DFT results

r²SCAN run on Ta2WMo6 (space group C2/m, monoclinic) finished: formation energy = -0.10 eV per atom